Computed values

Q: What does r2SCAN+D3(BJ) give for SbSBr [P3m1] (remark: without LO-TO splitting)?
A: The highest zone-center phonon frequency is 279 cm⁻¹.